Simulation summary

Formula; Space group; System; Theory; Remark; Formation energy E_f [eV]
TaBSe; R-3m; neutral Ta vacancy, 24-atom cell, from the pure elements; optB86b-vdW; doubtful: it includes the strain energy of another functional's geometry; 4.55
orthorhombic AlNY3; Cmcm; neutral yttrium vacancy defect (VY) (15-fold site), 30-atom cell, from the pure elements; PBEsol; -; 2.97
triclinic F6GaPd; P-1; neutral gallium vacancy defect (VGa), 32-atom cell, from the pure elements; r²SCAN; -; 8.13
monoclinic Mg3Pb3S4Se2; C2; neutral selenium antisite on the sulfur site (SeS) (3-fold site), 36-atom cell, from the pure elements; HSE06; doubtful: it includes the strain energy of another functional's geometry; 0.09
monoclinic ordered Sn0.25Si0.75; Cm; neutral silicon antisite on the tin site (SiSn), 40-atom cell, Sn-rich; PBEsol; doubtful: the cell isn't fully relaxed; -0.59
monoclinic Ca2Cu4Ga2La; C2/m; neutral calcium vacancy defect (VCa), 27-atom cell, from the pure elements; vdW-DF; doubtful: it includes the strain energy of another functional's geometry; 2.01
tetragonal Cd2MgS4Zn; I-4; neutral zinc antisite on the magnesium site (ZnMg), 32-atom cell, from the pure elements; vdW-DF-cx; doubtful: it includes the strain energy of another functional's geometry; 1.35
cubic ordered W0.25Mo0.75; Pm-3n; neutral tungsten antisite on the molybdenum site (WMo), 32-atom cell, W-rich; PET-MAD-S 1.6 (machine-learned potential); -; 0.16
monoclinic C5Ta2WZr2; C2/m; neutral zirconium vacancy defect (VZr), 30-atom cell, from the pure elements; PET-MAD-S 1.6 (machine-learned potential); -; 5.58
hexagonal FeIn2Y6; P-62m; neutral indium antisite on the yttrium site (InY) (14-fold site), 27-atom cell, from the pure elements; MACE-MPA-0 (machine-learned potential); -; -0.39
tetragonal Ba7Bi3O2; I4/mmm; neutral oxygen vacancy defect (VO), 24-atom cell, from the pure elements; LDA; doubtful: it includes the strain energy of another functional's geometry; 6.90
HfV6P4; P-6m2; neutral V vacancy (11-fold site), 33-atom cell, from the pure elements; MACE-MPA-0 (machine-learned potential); -; 2.13
tetragonal BPt2Rh4Sc2; I4/mmm; neutral rhodium antisite on the platinum site (RhPt), 36-atom cell, from the pure elements; HSE06; doubtful: it includes the strain energy of another functional's geometry; 0.48
orthorhombic ordered AlP0.875As0.125; Amm2; neutral aluminum vacancy defect (VAl) (site 5 of 6), 32-atom cell, from the pure elements; MACE-MPA-0+D3(BJ) (machine-learned potential); doubtful: the cell, or its vacuum, may be too small for this result; 4.24
trigonal Al2C2Hf3Nb; P3m1; neutral carbon interstitial (C_i), 32-atom cell, from the pure elements; optB88-vdW; doubtful: it includes the strain energy of another functional's geometry; 0.92
triclinic Hf4SSe9Ta; P1; neutral hafnium vacancy defect (VHf) (site 2 of 4), 30-atom cell, from the pure elements; LDA; doubtful: it includes the strain energy of another functional's geometry; 5.59
tetragonal BaBiP2Pd4; P4/mmm; neutral palladium vacancy defect (VPd), 32-atom cell, from the pure elements; r²SCAN; -; 0.96
trigonal Pt5S4Se3Te3; P3m1; neutral tellurium antisite on the selenium site (TeSe) (site 1 of 3), 45-atom cell, from the pure elements; r2SCAN+D3(BJ); -; 0.20
tetragonal CoCrRu2; P4/mmm; neutral ruthenium antisite on the cobalt site (RuCo), 32-atom cell, from the pure elements; PBEsol; -; 0.31
orthorhombic Hg3MgSe2Te2; Cmm2; neutral tellurium antisite on the selenium site (TeSe), 32-atom cell, from the pure elements; MS-PBEl; -; 0.13
BaLa4FeCu4O13; P4/m; neutral O vacancy (next to 1 Cu and 1 Fe), 46-atom cell, from the pure elements; PBEsol; doubtful; 2.84
tetragonal BInNiRh2; P4/mmm; neutral indium antisite on the rhodium site (InRh), 30-atom cell, from the pure elements; optB88-vdW; doubtful: it includes the strain energy of another functional's geometry; 3.52
SrPdZnGe2; I-4m2; neutral Zn-on-Pd antisite, 25-atom cell, from the pure elements; HSE06; doubtful: it includes the strain energy of another functional's geometry; 0.95
AgCd2GaS2Se2; Pm; neutral S vacancy (next to 2 Cd and 2 Ga), 32-atom cell, from the pure elements; PBEsol; -; 2.94
Cs2Lu2Bi2S; I4/mmm; neutral S vacancy, 35-atom cell, from the pure elements; PBEsol; -; 4.31
trigonal In3NiSi2Y3; P31m; neutral nickel antisite on the indium site (NiIn), 27-atom cell, from the pure elements; r²SCAN; -; -0.03
rhombohedral AgF6V; R-3; neutral vanadium vacancy defect (Va_V), 32-atom cell, from the pure elements; HSE06; doubtful: it includes the strain energy of another functional's geometry; 17.30
cubic RuTa3; Pm-3n; neutral nitrogen interstitial defect (N_i), 32-atom cell, Ta-rich; r2SCAN+SOC; doubtful: it includes the strain energy of another functional's geometry; 0.03
rhombohedral AlLa2Rh3; R-3m; neutral rhodium antisite on the lanthanum site (RhLa), 24-atom cell, from the pure elements; MS-B86bl; doubtful: it includes the strain energy of another functional's geometry; 2.27
PtS5SeSn2; -; neutral tin vacancy defect (VSn) (next to 5 S and 1 Se) in a sheet, 27-atom cell, from the pure elements; HSE06; -; 4.24
trigonal Cs2F6Pb; P-3m1; neutral cesium vacancy defect (VCs), 27-atom cell, from the pure elements; MACE-MPA-0 (machine-learned potential); -; 5.64
rhombohedral Ba2BiO6Ta; -; neutral oxygen vacancy defect (VO), 40-atom cell, from the pure elements; HSE06; doubtful: it includes the strain energy of another functional's geometry; 4.25